Computed values

Compound, Space group, System, Functional, Valence band maximum below the vacuum level [eV]
Al₂O₃, C2/c, "(010) facet, d_slab = 5.7 Å", DFT-HSE06, 8.15